DFT results

According to r2SCAN+SOC, a neutral magnesium-site vacancy (V_Mg) in MgScIr4Ga2 (No. 123) (vs. pure elements, 32 atoms/cell) has a defect formation energy of 2.83 eV.